Calculations on the (10-13) surface of Nb2AlB6 in P6/mmm with RPBE yield an adsorption energy of CO by RPBE of -0.90 eV.

Calculations on the (110) face of NiZnGa₄ in I4/mcm with RPBE (remark: relaxed again to a volume 8% larger than its try's) yield an adsorption energy of CO by RPBE of -0.74 eV, an adsorption energy of COOH by RPBE of -0.28 eV and an adsorption energy of CO less that of COOH by RPBE of -0.46 eV.

With RPBE, we obtain for the (001) face of stannite-type copper cadmium tin selenide an adsorption energy of CO by RPBE of -0.36 eV, an adsorption energy of COOH by RPBE of 0.73 eV and an adsorption energy of CO less that of COOH by RPBE of -1.09 eV.

Calculations on the (101̄1) face of Chevrel-phase TlMo₆S₈ with RPBE yield an adsorption energy of CO by RPBE of -0.97 eV.

With RPBE, we obtain for the (101̄7) face of Hf₂Nb₂C₃ in R3̄m (slab: large) an adsorption energy of CO by RPBE of -1.981 eV.

With RPBE, we obtain for the (112) surface of Pt5Sn2 in P4/mmm an adsorption energy of CO by RPBE of -1.71 eV.

Calculations on the (100) face of CeRh₄B₄ in P4₂/nmc (slab: large) with RPBE yield an adsorption energy of CO by RPBE of -1.986 eV.

Calculations on SmAgAs₂ in Pnma with RPBE yield an adsorption energy of CO by RPBE of -0.41 eV.

With RPBE, we obtain for the (210) face of TaRhGe in Pnma an adsorption energy of CO by RPBE of -1.398 eV.

With RPBE, we obtain for the (010) face of SrMo₅O₈ in P2₁/c an adsorption energy of CO by RPBE of -0.37 eV.

With RPBE, we obtain for the (130) face of Hf₃GaN in Cmcm an adsorption energy of CO by RPBE of -2.20 eV.

Calculations on the (0001) face of As₃Se₄ in R3̄m with RPBE yield an adsorption energy of CO by RPBE of -0.01 eV.

With RPBE, we obtain for the (001) face of BaRh₂Ge₂ in I4/mmm an adsorption energy of CO by RPBE of -0.445 eV.

Calculations on the (101) face of MgPt in P4/mmm with RPBE yield an adsorption energy of CO by RPBE of -1.139 eV.

Calculations on the (102) face of tungsten digermanide (WGe₂) in Pnma with RPBE yield an adsorption energy of CO by RPBE of -1.21 eV.

With RPBE, we obtain for Sc₆Pt₅Ge in P2/m an adsorption energy of CO by RPBE of -0.829 eV.

Calculations on the (011̄5) face of Zr₂Fe₃Ir in R3̄m (slab: large) with RPBE yield an adsorption energy of CO by RPBE of -2.232 eV.

Calculations on Zr₂N in P4₂/mnm with RPBE (remark: −3.38 eV on another face) yield an adsorption energy of CO by RPBE of -2.075 eV.

Calculations on the (100) face of orthorhombic dinickel germanide with RPBE yield an adsorption energy of CO by RPBE of -1.52 eV.

Calculations on the (0001) surface of InSb2Se4 in R-3m with RPBE yield an adsorption energy of CO by RPBE of -0.01 eV.

With RPBE, we obtain for the (001) surface of MnTa4C2S4 in P2/m (slab: large) an adsorption energy of CO by RPBE of -1.21 eV.

Calculations on the (130) surface of NbV2P in Cmcm with RPBE yield an adsorption energy of CO by RPBE of -2.70 eV.

Calculations on the (011̄2) face of Ta₅Ga₂C₃ in R3̄m with RPBE yield an adsorption energy of CO by RPBE of -1.338 eV.

With RPBE, we obtain for the (110) face of Y₃Pd₂Au₃ in P4/mmm an adsorption energy of CO by RPBE of -1.01 eV.

Calculations on the (11̄0) face of lithium iridate (Li₂IrO₃) in P1̄ with RPBE yield an adsorption energy of CO by RPBE of -2.264 eV.

With RPBE, we obtain for the (100) face of HfZr₄N in C2/c an adsorption energy of CO by RPBE of -3.756 eV.

With RPBE, we obtain for the (001) face of Zr₂Be₂In in P4/mbm an adsorption energy of CO by RPBE of -3.14 eV.

Calculations on the (221) face of Pt₅ZnAl₂ in Cmmm with RPBE yield an adsorption energy of CO by RPBE of -1.44 eV, an adsorption energy of COOH by RPBE of -1.14 eV and an adsorption energy of CO less that of COOH by RPBE of -0.30 eV.

With RPBE, we obtain for the (0001) surface of Zr5N4 in P-3m1 (slab: large) an adsorption energy of CO by RPBE of -2.815 eV.

Calculations on the (001) face of SrRhSn₄ in I4/mcm with RPBE yield an adsorption energy of CO by RPBE of -0.62 eV, an adsorption energy of COOH by RPBE of -1.59 eV and an adsorption energy of CO less that of COOH by RPBE of 0.97 eV.

With RPBE, we obtain for the (100) surface of Nb4O5 in Cmmm (slab: large) an adsorption energy of CO by RPBE of -1.89 eV.

Calculations on the (111) face of gold (Au) with RPBE yield an adsorption energy of CO by RPBE of 0.03 eV, an adsorption energy of COOH by RPBE of 0.16 eV and an adsorption energy of CO less that of COOH by RPBE of -0.13 eV.